Calculated properties

Calculations on Hg4Zn2S3Se3 (P3m1, no. 156) with MACE-MPA-0 (machine-learned potential) yield a Voigt–Reuss–Hill shear modulus of 14.62 GPa, an E_Hill of 39.64 GPa, an elastic tensor component C11 of 62.65 GPa, an elastic tensor component C12 of 37.75 GPa, an elastic tensor component C13 of 31.38 GPa and an elastic tensor component C33 of 89.57 GPa.
Calculations on AgAu3In8 (Pm-3m) with PET-OMAD-S (machine-learned potential) yield a Voigt–Reuss–Hill shear modulus of 13.73 GPa, an E_Hill of 38.46 GPa, a highest phonon frequency at q = 0 for the cell used in the calculation of 149.1 cm^-1, an excess enthalpy over a mechanical mixture of Fm-3m AuIn2 and Fm-3m AgIn2 of 1.544 meV atom⁻¹, a Poisson's ratio from the Hill-averaged bulk and shear moduli of 0.400 and a vL (polycrystal) of 2.933 km s⁻¹.
With PET-OMat-S (machine-learned potential), we obtain for CrAg3Te4 (P-43m, no. 215) a Voigt–Reuss–Hill shear modulus of 14.12 GPa, an E_Hill of 35.05 GPa, an elastic tensor component C11 of 34.57 GPa, an elastic tensor component C12 of 16.53 GPa, an elastic tensor component C44 of 19.07 GPa and a Poisson's ratio from the Hill-averaged bulk and shear moduli of 0.241.
Calculations on Ba2Cu3Al (Cm) with PET-MAD-S 1.6 (machine-learned potential) yield a Voigt–Reuss–Hill shear modulus of 9.09 GPa, an E_Hill of 24.79 GPa, a Poisson's ratio from the Hill-averaged bulk and shear moduli of 0.364, a vL (polycrystal) of 2.811 km s⁻¹, an aggregate shear-wave velocity VS of 1.298 km s⁻¹ and an elastic Debye temperature θD of 148.4 K.
Calculations on ZrAlGa2 (P4/mmm, no. 123) with SevenNet-l3i5 (machine-learned potential) yield a Voigt–Reuss–Hill shear modulus of 14.50 GPa, an E_Hill of 41.44 GPa, an elastic tensor component C11 of 115.8 GPa, an elastic tensor component C12 of 80.27 GPa, an elastic tensor component C13 of 86.73 GPa and an elastic tensor component C33 of 135.3 GPa.
Calculations on YAlWS6 (P312, no. 149) with PET-MAD-S 1.6 (machine-learned potential) yield a Voigt–Reuss–Hill shear modulus of 24.47 GPa, an E_Hill of 66.52 GPa, an elastic tensor component C11 of 141.3 GPa, an elastic tensor component C12 of 72.13 GPa, an elastic tensor component C13 of 58.25 GPa and an elastic tensor component C33 of 83.53 GPa.
With PET-MAD-S 1.6 (machine-learned potential), we obtain for BaPdAg2 (R-3m) a Voigt–Reuss–Hill shear modulus of 18.58 GPa, an E_Hill of 49.60 GPa, an elastic tensor component C11 of 115.5 GPa, an elastic tensor component C12 of 50.93 GPa, an elastic tensor component C13 of 15.21 GPa and an elastic tensor component C33 of 77.55 GPa.
Calculations on HgIn4Sb4Se (R3m) with PET-OMat-S (machine-learned potential) yield a Voigt–Reuss–Hill shear modulus of 16.42 GPa, an E_Hill of 43.21 GPa, an elastic tensor component C11 of 64.99 GPa, an elastic tensor component C12 of 28.08 GPa, an elastic tensor component C13 of 23.58 GPa and an elastic tensor component C33 of 72.07 GPa.
Calculations on TaAgZn2 (P4mm, no. 99) with PET-OMat-S (machine-learned potential) yield a Voigt–Reuss–Hill shear modulus of 43.64 GPa, an E_Hill of 115.9 GPa, an elastic tensor component C11 of 185.8 GPa, an elastic tensor component C12 of 73.98 GPa, an elastic tensor component C13 of 98.21 GPa and an elastic tensor component C33 of 117.9 GPa.
Calculations on In2Ga2SbAs3 (P3m1) with PET-OMat-S (machine-learned potential) yield a Voigt–Reuss–Hill shear modulus of 26.37 GPa, an E_Hill of 67.04 GPa, an elastic tensor component C11 of 85.90 GPa, an elastic tensor component C12 of 34.59 GPa, an elastic tensor component C13 of 23.26 GPa and an elastic tensor component C33 of 106.0 GPa.
With SevenNet-0 (machine-learned potential), we obtain for TiMoRuPt (Ama2, no. 40) (remark: doubtful: the cell is unstable against strain in DFT) a Voigt–Reuss–Hill shear modulus of 42.62 GPa, an E_Hill of 120.5 GPa, a Poisson's ratio from the Hill-averaged bulk and shear moduli of 0.414, a vL (polycrystal) of 4.949 km s⁻¹, an aggregate shear-wave velocity VS of 1.893 km s⁻¹ and an elastic Debye temperature θD of 257.2 K.
With MACE-MPA-0 (machine-learned potential), we obtain for CuHg2InS4 (Cm, no. 8) a Voigt–Reuss–Hill shear modulus of 16.98 GPa, an E_Hill of 45.79 GPa, a Poisson's ratio from the Hill-averaged bulk and shear moduli of 0.348, a vL (polycrystal) of 3.476 km s⁻¹, an aggregate shear-wave velocity VS of 1.678 km s⁻¹ and an elastic Debye temperature θD of 193.7 K.
With SevenNet-l3i5 (machine-learned potential), we obtain for Ti3Ge2Si4 (C222) a Voigt–Reuss–Hill shear modulus of 62.09 GPa, an E_Hill of 162.1 GPa, a Poisson's ratio from the Hill-averaged bulk and shear moduli of 0.306, a vL (polycrystal) of 6.651 km s⁻¹, an aggregate shear-wave velocity VS of 3.518 km s⁻¹ and an elastic Debye temperature θD of 477.4 K.
Calculations on Mo3Al2GaSb3 (Fmm2, no. 42) with MACE-MPA-0 (machine-learned potential) yield a Voigt–Reuss–Hill shear modulus of 90.64 GPa, an E_Hill of 227.7 GPa, a highest phonon frequency at q = 0 for the cell used in the calculation of 287.1 cm^-1, an excess enthalpy over a mechanical mixture of I4mm MoAlSb and I4mm MoGaSb of -1.793 meV atom⁻¹, a Poisson's ratio from the Hill-averaged bulk and shear moduli of 0.256 and a vL (polycrystal) of 5.771 km s⁻¹.
Calculations on copper(I) gallium oxide (CuGaO2) (C2/m, no. 12) with PET-OMAD-S (machine-learned potential) yield a Voigt–Reuss–Hill shear modulus of 55.54 GPa, an E_Hill of 149.6 GPa, a Poisson's ratio from the Hill-averaged bulk and shear moduli of 0.346, a vL (polycrystal) of 6.131 km s⁻¹, an aggregate shear-wave velocity VS of 2.972 km s⁻¹ and an elastic Debye temperature θD of 448.3 K.
With PET-OMat-S (machine-learned potential), we obtain for Ru3RhAl4 (Cmmm, no. 65) a Voigt–Reuss–Hill shear modulus of 101.4 GPa, an E_Hill of 258.9 GPa, a Poisson's ratio from the Hill-averaged bulk and shear moduli of 0.277, a vL (polycrystal) of 6.458 km s⁻¹, an aggregate shear-wave velocity VS of 3.585 km s⁻¹ and an elastic Debye temperature θD of 498.9 K.